DFT results

UHg₂ (#191), (101̄0)-oriented surface, 4.4 Å thick layer by PBEsol+SOC (remark: doubtful: the reference from which the result counts may be unsound) -> surface energy 1.07 J m-2